Calculated properties

Q: What does PBE0-D3(BJ) on r²SCAN+rVV10 geometries give for the reaction Si-C + HBr → Si-Br + H-C of one molecule with one Si-C bond in Si36N22C28H54 model of a-SiCN:H at 39 at% H (for one representative 1.87 Å Si–C bond, attacked Si coordinated by 1 N and 3 C, leaving C by 2 H and 2 Si, at 105°, 113° and 117° to the breaking bond) (remark: the glass is a bond-switching model)?
A: The computed Γ-point band gap of the cell before the molecule is introduced is 5.49 eV, the computed Γ-point band gap of the supercell in the pre-reaction complex is 5.50 eV and the computed supercell band gap at Γ in the product state is 5.69 eV.